formula & space group & system & theory & remark & result & lab value \\
\hline
rhombohedral YTl$_{2}$Sb$_{4}$O$_{12}$Cl & R$\bar{3}$, rhombohedral & - & r²SCAN+rVV10 & - & cell volume per atom 15.9 Å3/atom & - \\
monoclinic barium tungsten rhenium oxide Ba$_{2}$WRe$_{2}$O$_{12}$ & C2/c, monoclinic & - & GGA-PBEsol & - & G-modulus 14 GPa; Young's modulus E 37 GPa & - \\
orthorhombic MgB$_{2}$C$_{2}$ & Cmce, orthorhombic & - & r²SCAN+rVV10 & - & G-modulus 113 GPa; Young's modulus E 276 GPa & - \\
(10$\bar{1}$0)-oriented delta2-molybdenum mononitride surface & - & - & r²SCAN & - & work function Φ 4.29 eV & MoN (phase not stated): work function 5.33 eV (capacitor top electrode material) \\
AgCoSbTe3 & P21 & (001) surface, no spin & r²SCAN+rVV10 & - & work function Φ 4.86 eV & - \\
monoclinic B$_{9}$C$_{2}$N$_{9}$ & Cm, monoclinic & - & r²SCAN+rVV10 & - & magnetization M 0.00 Bohr magnetons per atom & - \\
tetragonal Sr$_{4}$CuAs$_{3}$O$_{12}$ & I$\bar{4}$2d, tetragonal & - & HSE & - & theoretical minimum vertical gap between the valence and conduction bands 3.30 eV; bandgap calculated with spin–orbit coupling (SOC) 3.25 eV & - \\
BaAl2ThO6 & P-1 & - & r²SCAN & - & calculated density 5.55 g/cm^3; energy relative to competing phases 194 meV atom⁻¹; cohesive energy 6.60 eV/atom & - \\
cubic iron cobalt arsenide FeCoAs & F$\bar{4}$3m, cubic & compare: mixture & LDA against the same mixture relaxed again & - & formation energy with respect to competing phases (LDA) 39 meV atom⁻¹ & - \\
tetragonal La$_{2}$O$_{3}$ (lanthana) & P4$_{2}$/nmc, tetragonal & (101)-oriented surface & r²SCAN & - & E$_{vac}$ − E$_{VBM}$ 4.84 eV & - \\
monoclinic titanium indium oxide Ti$_{9}$In$_{3}$O$_{2}$ & C2/m, monoclinic & - & r²SCAN & - & max. atomic moment 0.71 μ_B; μ$_{0M}$ 0.00 T; abs(P(E$_{F}$)) 0.00 % & - \\
tetragonal BaMg$_{9}$Pt$_{2}$ intermetallic & I4$_{1}$/amd, tetragonal & (101)-oriented surface & r²SCAN & on the Mg side of (101), nearest to Mg & dissociation barrier of adsorbed H$_{2}$S (r2SCAN) 0.02 eV; H$_{2}$S dissociation TS energy (r2SCAN) -0.33 eV & - \\
MgBe2F6 & C2 & - & HSE & - & magnetization M 0.00 Bohr magnetons per atom & - \\
Ruddlesden–Popper Ti$_{3}$La$_{2}$Rb$_{2}$O$_{10}$ & - & - & r²SCAN+U+rVV10 & - & formation energy from the elements -3.33 eV/atom & - \\
hexagonal nickel tin telluride Ni$_{9}$Sn$_{4}$Te$_{8}$ & P6$_{3}$/mmc, hexagonal & - & LDA & - & formation energy from the elements -0.32 eV/atom & - \\
hexagonal NbKSi$_{3}$O$_{9}$ & P$\bar{6}$c2, hexagonal & - & r²SCAN & - & magnetization M 0.00 Bohr magnetons per atom & - \\
(100)-oriented orthorhombic NbTlB$_{2}$O$_{6}$ surface & Pna2$_{1}$, orthorhombic & - & r²SCAN & - & E$_{vac}$ − E$_{VBM}$ 6.97 eV & - \\
trigonal SiC (silicon carbide) & P$\bar{3}$m1, trigonal & - & HSE & - & theoretical minimum vertical gap between the valence and conduction bands 2.78 eV; calculated density 3.17 g/cm^3 & SiC (cubic, F-43m): smallest direct gap 6.0 eV (300 K); SiC (phase not stated): density 3.2 g/cm³ (fibre) \\
HoNb4Se8 & P63/mmc & - & r²SCAN+rVV10 & - & G-modulus 43 GPa; Young's modulus E 107 GPa & - \\
cubic potassium zinc indium fluoride K$_{3}$Zn$_{4}$InF$_{12}$ & Im$\bar{3}$m, cubic & - & derived from HSE06, and from the study of self-trapping (r²SCAN+rVV10, with the carrier's self-interaction removed), with any spin-orbit correction & - & theoretical bandgap with any SOC correction, minus the depth of the hole polaron level 1.75 eV & - \\
orthorhombic lutetium beryllium oxide Lu$_{2}$BeO$_{4}$ & Pnma, orthorhombic & - & r²SCAN & - & cell volume per atom 12.0 Å3/atom & - \\
tetragonal SnPt$_{3}$HfSc$_{2}$Sb$_{2}$ & P$\bar{4}$m2, tetragonal & - & r²SCAN+rVV10 & - & formation energy from the elements -1.22 eV/atom & - \\
(10$\bar{1}$4)-oriented trigonal cadmium telluride CdTe$_{3}$ surface & P$\bar{3}$m1, trigonal & - & r²SCAN+rVV10 & - & surface energy 0.03 J m⁻² & - \\
tetragonal scandium hafnium nitride Sc$_{2}$HfN$_{3}$ & I4/mmm, tetragonal & - & LAK & - & formation energy from the elements -2.01 eV/atom & - \\